DFT results

tetragonal TiNb$_{3}$C$_{2}$N$_{2}$ (100) (space group I4/mmm, tetragonal), 8.8 Å thick layer by hybrid DFT (HSE06) -> theoretical E$_{gap}$ 0.00 eV